formula  case  method  remark  result
amorphous form of InGaZnO4  O atom (of a hydroxyl; neighbours In at 2.13 Å (which has 5 O), In at 2.19 Å (6 O); H at 0.979 Å; 0.98 Å from the defect) at interstitial H (charge +1; as a hydroxyl; nearest metals Zn at 2.3 Å, In at 2.5 Å, In at 2.6 Å, Ga at 2.8 Å and Zn at 3.0 Å), 1 eV broadening, energy scale calibrated to ZnO's measured peak  r²SCAN with half a core hole  such values missed their lab check; a learned potential made the glass  oxygen K-edge XAS onset (0.25 Mb cross-section threshold) 533.28 eV; centroid energy of the O K-edge absorption spectrum between 528 and 548 eV 539.70 eV; O K-edge NEXAFS peak position (1st of 2) 537.5 eV; photon energy of O K-edge absorption peak 2 of 2 540.1 eV
Ta(NH2)I3 adsorbed on N-terminated ε-TaN(10-11)  -  r²SCAN+rVV10//rev-vdW-DF2  the same calculation in rev-vdW-DF2 missed its lab check; some starts fell apart, so it may be short-lived  E_f (vs. Ta(s), HI(g), NH3(g), H2(g)) -8.13 eV
amorphous SiO2 with 4.1 OH per nm²  reaction [C2H3O2]* + HfCp2Cl2 → Cl* + [C2H3O2]Hf(C5H5)2Cl (HfCp2Cl2 = dichlorobis(cyclopentadienyl)hafnium) at a full inhibitor layer of acetic acid (bound by AcOH + OH* → C2H3O2* + H2O; 3.4 per nm²), less one molecule per cell,, 1.45 nm² cell, gas at 10 Pa  transition-state theory on r²SCAN+rVV10  not checked against measurements; one patch of a glass that a learned potential made; the slab has a lower form; with estimated vibrations  log₁₀ of the net reaction rate per surface site (s⁻¹) at 150 °C, side reactions ignored -20.0; log₁₀ of the net reaction rate per surface site (s⁻¹) at 250 °C, side reactions ignored -16.6; log₁₀ of the net reaction rate per surface site (s⁻¹) at 350 °C, side reactions ignored -14.3
otherwise clean Si0.5Ge0.5(001)-2×1, strained to the lattice of Si (−2.0%)  reaction PH* → P* + H* (decomposition of an adsorbed fragment; the group's H moves to a surface Si atom that is two bonds from its site) bridging the two atoms of one dimer (Si and Si), 2.36 nm² cell  transition-state theory on r²SCAN+rVV10  this method missed its lab check on barriers; one random arrangement of the alloy; the path was followed in a higher electronic state  log10 of the rate constant in s⁻¹ at 400 °C 6.0; log10 of the rate constant in s⁻¹ at 600 °C 7.6; log10 of the rate constant in s⁻¹ at 800 °C 8.6; log10 of the rate constant in s⁻¹ at 1000 °C 9.3
atomic H adsorbed on bare β-Si3N4(10-10)  coverage 0.76 per nm²  r²SCAN+rVV10  not checked against measurements  adsorption energy (negative if bound) -3.87 eV; E_ads (vs. ½ H2) -1.53 eV
H-terminated GaN(0001)-(2×2) with N adatoms  neutral Al atom on Ga's site, 1.05 nm² cell  rev-vdW-DF2//r²SCAN+rVV10  r2SCAN+rVV10 missed its lab check  segregation energy from the fifth atomic layer to the top atomic layer (a covered site) (negative if favourable) 0.41 eV; segregation energy from the fifth atomic layer to the top atomic layer (a site that bears an adatom) (negative if favourable) 0.22 eV; segregation energy from the fifth to the third atomic layer (negative if favorable) -0.02 eV
elementary step RhCl(CO)* → Rh(CO)* + Cl* on the Si-terminated (011) surface of MnP-type RhSi (axes b < a < c)  -  optB88-vdW//rev-vdW-DF2  this method puts whole depositions too far uphill  reaction energy with each species adsorbed separately -0.22 eV
an isolated pair of neutral Tc and In atoms  lowest electronic state found, relative to the separate atoms  scalar-relativistic MP2  not checked against measurements  interaction energy ΔE_int at 0.9 Å 359.1 eV; interaction energy ΔE_int at 1 Å 228.7 eV; interaction energy ΔE_int at 1.1 Å 149.4 eV; interaction energy ΔE_int at 1.2 Å 98.21 eV; interaction energy ΔE_int at 1.3 Å 64.63 eV; interaction energy ΔE_int at 1.4 Å 42.62 eV
gas-phase dissociative electron attachment e⁻ + SiMe3(dmae) → SiMe3⁻ + dmae  dmae: 2-dimethylaminoethoxo  B2GP-PLYP-D3(BJ)//ωB97X-D3(BJ)  not checked against measurements  thermochemical threshold at 0 K 4.32 eV
ligand substitution reaction [Co(NH3)2(H2O)4]³⁺ + NH3 → [Co(NH3)3(H2O)3]³⁺ + H2O in water  -  PBE0-D3(BJ)/SMD//B3LYP-D4 with 12 explicit outer waters  the same calculation in ωB97M-V/SMD missed its lab check; the method's mean absolute error on like measurements is 2.2 log units; a species may have a lower form  log10 of the association constant at 25 °C 7.5
wurtzite AlN with 4.17% Zn and 4.17% Ti on the cation sublattice  stress-free, one quasi-random Al44Zn2Ti2N48 cell, uniform polarization reversal through the layered hexagonal structure  DFT (PBEsol)  the same calculation in r2SCAN+rVV10 missed its lab check; real films switch at far lower fields  intrinsic coercive field from the maximum slope of the switching path, forward 24.6 MV/cm; ideal coercive field from the steepest point of the switching energy profile, backward 24.3 MV/cm
polar orthorhombic (Pca21) Hf0.5Zr0.5O2 with Sc on 6.25% of the cation sites and compensating vacancies on 1.56% of the O sites  (001) film at -3% biaxial strain, one quasi-random Hf15Zr15Sc2O63 cell, single domain, axis 1 the long one and 3 along the polarization as counted from fluorite  DFT-LDA  not checked against measurements; functionals disagree widely  piezoelectric strain coefficient d33,f of a clamped thin film, normal to the film plane -1.10 pm/V